Mn4AuC2As [P-6m2] / GGA-PBEsol / density of states within about 0.2 eV of the Fermi level 0.479 states/eV per atom / spin polarisation near the Fermi level -44.84 % / shear modulus (Hill average) 88.62 GPa / Young's modulus (Hill average) 232.2 GPa / elastic constant C11 319.6 GPa / elastic constant C12 131.4 GPa
WPt3Ni [C2/c], (110) surface, 8.4 Å film / BEEF-vdW / density of states within about 0.2 eV of the Fermi level 0.994 states/eV per atom
In5Te2SeS2 [R-3m], (11-20) surface, 6.2 Å film / rev-vdW-DF2 / density of states within about 0.2 eV of the Fermi level 0.225 states/eV per atom
Tm, (001) film, about 8 Å thick, with Zr for the outermost Tm / PBEsol+U (remark: doubtful) / density of states within about 0.2 eV of the Fermi level 2.130 states/eV per atom / spin polarisation near the Fermi level 11.22 %
PtIn4(1 0 1) surface [P4/nbm], 4.3 Å thick / WC (remark: doubtful) / density of states within about 0.2 eV of the Fermi level 0.487 states/eV per atom
ZrAuIn(11-20) surface [P63mc], 9.1 Å thick / LDA / density of states within about 0.2 eV of the Fermi level 0.961 states/eV per atom
CrIr2 [Cmcm], (001) surface, 8.5 Å film / HSE12 / density of states within about 0.2 eV of the Fermi level 0.651 states/eV per atom
V2WFe(1 1 0) surface [Fm-3m], 4.2 Å thick / r²SCAN / density of states within about 0.2 eV of the Fermi level 1.163 states/eV per atom
Mg2YAu2(1 0 0) surface [I4/mmm], 6.1 Å thick / TM / density of states within about 0.2 eV of the Fermi level 0.649 states/eV per atom
MoFe2Pt3 [P4/mmm] / r²SCAN / density of states within about 0.2 eV of the Fermi level 0.543 states/eV per atom / spin polarisation near the Fermi level -28.59 % / largest spin moment on one atom 3.289 μB
tetragonal CePdAl3(1 0 0) surface, 6.4 Å thick / r²SCAN / density of states within about 0.2 eV of the Fermi level 1.795 states/eV per atom
BaCaZn [P4/nmm], (110) surface, 10.9 Å film / r²SCAN / density of states within about 0.2 eV of the Fermi level 0.999 states/eV per atom
W2MoVO8(0 1 0) surface [Cmmm], 3.4 Å thick / GGA-PBEsol / density of states within about 0.2 eV of the Fermi level 0.582 states/eV per atom / largest spin moment on one atom 1.459 μB
TaNb2Si2(1 0 0) surface [P4/mbm], 10.0 Å thick / MS-B86bl / density of states within about 0.2 eV of the Fermi level 0.554 states/eV per atom
La3AuAl3Si2(10-10) surface [P-62m], 18.7 Å thick / HSE / density of states within about 0.2 eV of the Fermi level 0.376 states/eV per atom
TiMn2Ga5 [I4/mmm], (100) surface, 7.6 Å film / r²SCAN / density of states within about 0.2 eV of the Fermi level 0.509 states/eV per atom / spin polarisation near the Fermi level -4.02 % / largest spin moment on one atom 4.128 μB
ordered ZrS0.5Se0.5Te [Pm], 2D sheet, layer number N = 1 / rVV10 / density of states within about 0.2 eV of the Fermi level 0.224 states/eV per atom
Pd4Te [P-421c] / HSE / density of states within about 0.2 eV of the Fermi level 0.303 states/eV per atom
Nb3W2Mo4(10-10) surface [P-3m1], 15.5 Å thick / r²SCAN / density of states within about 0.2 eV of the Fermi level 0.647 states/eV per atom
CaRhIrSn2(1 0 0) surface [P4/nmm], 4.4 Å thick / r²SCAN (remark: doubtful) / density of states within about 0.2 eV of the Fermi level 0.613 states/eV per atom
Zr6N2O [Pnnm], (001) surface, 19.5 Å film / GGA-PBEsol / density of states within about 0.2 eV of the Fermi level 0.673 states/eV per atom
Ti2Co [I4/mcm] / r²SCAN+rVV10 / density of states within about 0.2 eV of the Fermi level 1.126 states/eV per atom
K2NiF4-type Sr2RuO4(1 0 0) surface, 5.7 Å thick / r²SCAN / density of states within about 0.2 eV of the Fermi level 0.892 states/eV per atom
Au2GeBi2(0 1 0) surface [P-1], 18.0 Å thick / r²SCAN / density of states within about 0.2 eV of the Fermi level 0.353 states/eV per atom